Computed values

Task: estimate the PBE result for Ba3ZrHf2O9 (barium zirconium hafnium oxide) (Cmmm).
Answer: theoretical smallest direct gap 3.604 eV

Q: What does SCAN give for In3Ga2As5 (indium gallium arsenide) (Cm) (-3% (100) biaxial strain, out-of-plane dimension fixed) (remark: doubtful: the gap is so narrow that the bands may be crossed or inverted)?
A: The theoretical smallest direct gap is 0.089 eV.